Calculations on cubic Cu₆BiAsS₈ [No. 216] with optPBE-vdW yield a volume of 20.3 Å³/atom.